compound, symmetry, method, formation energy [eV per atom]
FeP3O9, P212121, r2SCAN+U, -2.29
LiCs₂Cl₃, Cmcm, r2SCAN+rVV10, -2.26
CaLa3Al2, Pmc21, r2SCAN, -0.30
AgCuSc₂, P4/mmm, r2SCAN, -0.24
Pd₃Ba₅, C2/m, r2SCAN, -0.44
C₁₄H₄N₄F₆, P1̄, r2SCAN+rVV10, -0.45
CaCdSiO4, Pnma, r2SCAN, -2.72
Zn3As2O6, P21/c, r2SCAN, -1.51
Ga₅PtSc₆, Cmmm, r2SCAN, -0.74
C₆H₇IO₃, P2₁, r2SCAN+rVV10, -0.34
Co₃Sc₂Si, P6₃/mmc, r2SCAN, -0.52
UPaO₄, I4₁/amd, r2SCAN+U, -3.84